KBr(110) on an Ag3PS4(100) substrate, fit 3 by r2SCAN+rVV10 -> W_sep 0.401 J/m2, shortest interatomic distance across the interface 2.64 Å, interface dipole potential step ΔV -1.44 eV
KAuO2(010) on an InP(100) substrate by r2SCAN+rVV10 -> W_sep 0.617 J/m2, shortest interatomic distance across the interface 2.31 Å, interface dipole potential step ΔV -3.18 eV